Q: What does r2SCAN give for substitutional K on the Al site (KAl) in InAl7N8 (space group Cm, no. 8) (atomically ordered alloy, substitution at the 2a Wyckoff site, 4 neighbouring N atoms, average site–N distance 1.91 Å)?
A: The distance from the K atom to its nearest neighbour, N (charge -1) is 2.34 Å, the displacement of the K atom from the lattice site (charge -1) is 0.18 Å, the distance from the K atom to its nearest neighbour, N (charge -2) is 2.40 Å and the displacement of the K atom from the lattice site (charge -2) is 0.14 Å.

Task: estimate the LAK on r²SCAN+rVV10 geometries result for As-doped 2H-MoSe2 (P63/mmc) with 1% of Se sites substituted (3.2×10²⁰ cm⁻³) (layered crystal in bulk form, neutral dopant superlattice, r2SCAN+rVV10 cell parameters of the undoped host, SOC excluded) (remark: the same calculation in HSE06 missed its lab check).
Answer: optical effective mass (undoped host with as many holes in rigid bands) 0.944 m_e and unscreened plasma energy (undoped host with as many holes in rigid bands) 0.687 eV

Q: What does PBEsol (partly with r²SCAN force constants) + T-matrix and Boltzmann transport give for Be on In's site in ZnInGaO4 (space group R3m) (ordered model, charge -1, Be relaxed off the site, no free-carrier scattering, 1e20 defects/cm³) (remark: the same calculation in r2SCAN missed its lab check on dopants that give free carriers; the real, disordered material conducts heat much less well)?
A: The mean phonon-defect scattering rate from the mass change alone (0.5 THz) is 0.014 ns⁻¹, the mean phonon-defect scattering rate from the mass change alone (1 THz) is 0.19 ns⁻¹, the mean phonon-defect scattering rate from the mass change alone (1.5 THz) is 0.99 ns⁻¹, the mean phonon-defect scattering rate from the mass change alone (2 THz) is 1.9 ns⁻¹, the mean phonon-defect scattering rate from the mass change alone (3 THz) is 11 ns⁻¹ and the mean phonon-defect scattering rate from the mass change alone (4 THz) is 31 ns⁻¹.

Q: What does PBE0-D3(BJ)//ωB97X-D3(BJ) give for the gas-phase dissociation BH(OH)2 → BH(OH) + OH (remark: not checked against measurements)?
A: The bond dissociation energy at 0 K is 6.21 eV.

Q: What does optB88-vdW//rev-vdW-DF2 give for atomic Mo adsorbed on Mo(110) precovered with 6.2 I per nm² (1.12 nm² cell) (remark: the same calculation in rev-vdW-DF2 missed its lab check on clean surfaces)?
A: The formation energy (against Mo(s)) is 1.14 eV and the change in adsorption energy from the clean surface (positive if weaker) is 0.12 eV.

Task: estimate the r²SCAN+rVV10 result for atomic F adsorbed on Si(100)-(2×1), with one H on each dimer atom (coverage 0.85 per nm²) (remark: a bond of the surface opens; some Bader basins are ill defined).
Answer: net Bader charge on the adsorbate -0.89 e

Q: What does DD-PBE0 give for the Cl-for-O substitution in amorphous In-Zn oxide with 1 In to every 5 Zn (O site, first shell in the undefected cell: 2 Zn at 1.98, 2.01 Å + 2 In at 2.16, 2.23 Å) (remark: a learned potential made the glass; not checked against measurements; one site in one model)?
A: The reaction energy of filling the O vacancy (negative if favourable) (from ½Cl2, charge 0 when empty and +1 when filled, Fermi level at the conduction band minimum) is -2.06 eV and the reaction energy of filling the O vacancy (negative if favourable) (from ½Cl2, charge +2 when empty and +1 when filled, Fermi level at the conduction band minimum) is -2.79 eV.

Q: What does ωB97M-V//ωB97X-D3(BJ) give for the gas-phase reaction of TiBr4 with (CH3)2NNH2 to form Ti(CH3N(CH3)NH)Br3 by proton transfer and HBr elimination (remark: this method missed its lab check on activation energies)?
A: The activation enthalpy at 298 K (from separated reactants, singlet path) is 1.9 kJ/mol.